Computed values

compound; space group; method; result
Mn2CrTe6; P-31m; r2SCAN + spin-orbit coupling; "orbital contribution to the Mn magnetic moment with spins oriented along the c axis 0.065 μB; orbital contribution to the Cr magnetic moment with spins oriented along the c axis 0.022 μB; orbital contribution to the Te magnetic moment with spins oriented along the c axis 0.038 μB; Mn orbital moment for magnetization along [1 −1 0] 0.058 μB; Cr orbital moment for magnetization along [1 −1 0] 0.004 μB; Te orbital moment for magnetization along [1 −1 0] 0.032 μB"
RhPt2Cu; No. 123; r2SCAN + spin-orbit coupling; "orbital contribution to the Rh magnetic moment with spins oriented along the c axis 0.056 μB; orbital contribution to the Pt magnetic moment with spins oriented along the c axis 0.080 μB; orbital contribution to the Cu magnetic moment with spins oriented along the c axis -0.013 μB; Rh orbital moment for magnetization along [110] 0.025 μB; Pt orbital moment for magnetization along [110] 0.101 μB; Cu orbital moment for magnetization along [110] -0.016 μB"
ScNiRh4In2; P4/mmm; r2SCAN + spin-orbit coupling; "orbital contribution to the Rh magnetic moment with spins oriented along the c axis 0.018 μB; orbital moment μ_L of Rh for spins parallel to the a axis 0.013 μB"
Mn2FeRh3; No. 123; r2SCAN + spin-orbit coupling; "orbital contribution to the Mn magnetic moment with spins oriented along the c axis 0.019 μB; orbital contribution to the Fe magnetic moment with spins oriented along the c axis 0.060 μB; orbital moment μ_L of Mn for spins parallel to the a axis 0.018 μB; orbital moment μ_L of Fe for spins parallel to the a axis 0.058 μB"
Fe2CoB2; No. 127; r2SCAN + spin-orbit coupling; "orbital contribution to the Fe magnetic moment with spins oriented along the c axis 0.042 μB; orbital contribution to the B magnetic moment with spins oriented along the c axis -0.002 μB; orbital moment μ_L of Fe for spins parallel to the a axis 0.036 μB; orbital moment μ_L of B for spins parallel to the a axis -0.003 μB"
Na2Ni2TiS4; C2/m; r2SCAN + spin-orbit coupling; "Ti orbital moment for magnetization along the b axis -0.003 μB; nickel orbital moment m_orb for the [−0.10 0 1] spin direction 0.066 μB; titanium orbital moment m_orb for the [−0.10 0 1] spin direction 0.002 μB"
V2Pd8Cu; C2/m; r2SCAN + spin-orbit coupling; "vanadium orbital moment m_orb for the [−0.21 0 1] spin direction 0.026 μB; copper orbital moment m_orb for the [−0.21 0 1] spin direction 0.001 μB; V orbital moment for magnetization along [203] 0.019 μB; Cu orbital moment for magnetization along [203] 0.003 μB"
Mn2SiB2; No. 65; r2SCAN + spin-orbit coupling; "Mn orbital moment for magnetization along the b axis 0.008 μB; orbital moment μ_L of Mn for spins parallel to the a axis 0.011 μB"
MnFeCo2; No. 44; r2SCAN + spin-orbit coupling; "orbital contribution to the Mn magnetic moment with spins oriented along the c axis 0.012 μB; orbital contribution to the Fe magnetic moment with spins oriented along the c axis 0.052 μB; orbital moment μ_L of Mn for spins parallel to the a axis 0.014 μB; orbital moment μ_L of Fe for spins parallel to the a axis 0.052 μB"
MgMnZn6; No. 25; r2SCAN + spin-orbit coupling; "orbital moment μ_L of Mn for spins parallel to the a axis 0.012 μB; manganese orbital moment m_orb for the [0 −0.09 1] spin direction 0.010 μB"
La3MnIn3Ge2; No. 189; r2SCAN + spin-orbit coupling; "orbital contribution to the La magnetic moment with spins oriented along the c axis -0.005 μB; orbital contribution to the Mn magnetic moment with spins oriented along the c axis -0.006 μB; orbital moment μ_L of Mn for spins parallel to the a axis 0.006 μB"
ScZr2Co9; No. 166; r2SCAN + spin-orbit coupling; "orbital contribution to the Sc magnetic moment with spins oriented along the c axis -0.032 μB; orbital contribution to the Zr magnetic moment with spins oriented along the c axis -0.027 μB; orbital moment μ_L of Sc for spins parallel to the a axis -0.018 μB; orbital moment μ_L of Zr for spins parallel to the a axis -0.023 μB"
1T-Gd2CCl2; -; r2SCAN + spin-orbit coupling; "orbital moment μ_L of Gd for spins parallel to the a axis 0.011 μB; gadolinium orbital moment m_orb for the [0.35 0.70 1] spin direction 0.010 μB"
CaFe2Ga3; No. 63; r2SCAN + spin-orbit coupling; "orbital moment μ_L of Fe for spins parallel to the a axis 0.056 μB; orbital contribution to the Fe magnetic moment with spins oriented along the c axis 0.064 μB"
Sc5Mn2C7; No. 65; r2SCAN + spin-orbit coupling; "Mn orbital moment for magnetization along the b axis -0.003 μB; orbital contribution to the Mn magnetic moment with spins oriented along the c axis 0.002 μB"
YTiAu4; No. 123; r2SCAN + spin-orbit coupling; orbital contribution to the Ti magnetic moment with spins oriented along the c axis 0.092 μB
Hf2CrPd; No. 123; r2SCAN + spin-orbit coupling; "orbital contribution to the Hf magnetic moment with spins oriented along the c axis -0.027 μB; orbital moment μ_L of Hf for spins parallel to the a axis -0.028 μB"
FeBO3; No. 194; r2SCAN + spin-orbit coupling; "orbital moment μ_L of Fe for spins parallel to the a axis 0.013 μB; Fe orbital moment for magnetization along [120] 0.014 μB"
Fe2Rh3Al; No. 65; r2SCAN + spin-orbit coupling; "Fe orbital moment for magnetization along the b axis 0.069 μB; orbital contribution to the Fe magnetic moment with spins oriented along the c axis 0.069 μB"
Co4Ni2Rh3; No. 12; r2SCAN + spin-orbit coupling; "Ni orbital moment for magnetization along [4 0 −1] 0.051 μB; nickel orbital moment m_orb for the [0.24 0 1] spin direction 0.054 μB"
Mn3Cr3Te8; No. 166; r2SCAN + spin-orbit coupling; "orbital contribution to the Cr magnetic moment with spins oriented along the c axis 0.019 μB; orbital moment μ_L of Cr for spins parallel to the a axis 0.017 μB"
Mn6FeSnN2; No. 123; r2SCAN + spin-orbit coupling; "orbital contribution to the Fe magnetic moment with spins oriented along the c axis 0.053 μB; orbital contribution to the Sn magnetic moment with spins oriented along the c axis 0.002 μB; orbital moment μ_L of Fe for spins parallel to the a axis 0.054 μB; orbital moment μ_L of Sn for spins parallel to the a axis 0.000 μB"
NiPtZn; No. 12; r2SCAN + spin-orbit coupling; "platinum orbital moment m_orb for the [1 0 0.44] spin direction 0.032 μB; Pt orbital moment for magnetization along the b axis 0.028 μB"
VAsO4; No. 14; r2SCAN + spin-orbit coupling; vanadium orbital moment m_orb for the [0.70 0 1] spin direction -0.039 μB
Ti2CoIr9; No. 123; r2SCAN + spin-orbit coupling; "orbital contribution to the Co magnetic moment with spins oriented along the c axis 0.082 μB; orbital moment μ_L of Co for spins parallel to the a axis 0.088 μB"
Zr3Fe2In3; No. 189; r2SCAN + spin-orbit coupling; "orbital contribution to the Zr magnetic moment with spins oriented along the c axis -0.022 μB; orbital moment μ_L of Zr for spins parallel to the a axis -0.019 μB"
LaFeIn2; No. 63; r2SCAN + spin-orbit coupling; La orbital moment for magnetization along the b axis -0.019 μB
MgFe2P2; No. 139; r2SCAN + spin-orbit coupling; "Fe orbital moment for magnetization along [1 −1 0] 0.035 μB; orbital contribution to the Fe magnetic moment with spins oriented along the c axis 0.015 μB"
V5Mn; Cmmm; r2SCAN + spin-orbit coupling; "Mn orbital moment for magnetization along the b axis 0.009 μB; orbital contribution to the Mn magnetic moment with spins oriented along the c axis 0.009 μB"
MnCr4Te8; R-3m; r2SCAN + spin-orbit coupling; "orbital contribution to the Mn magnetic moment with spins oriented along the c axis 0.025 μB; orbital moment μ_L of Mn for spins parallel to the a axis 0.041 μB"
Rh2VGe; Pmmn; r2SCAN + spin-orbit coupling; vanadium orbital moment m_orb for the [1 0.69 0] spin direction 0.007 μB
TiFe4Al8; I4/mmm; r2SCAN + spin-orbit coupling; "orbital contribution to the Ti magnetic moment with spins oriented along the c axis -0.019 μB; orbital contribution to the Fe magnetic moment with spins oriented along the c axis 0.041 μB; orbital moment μ_L of Ti for spins parallel to the a axis -0.021 μB; orbital moment μ_L of Fe for spins parallel to the a axis 0.042 μB"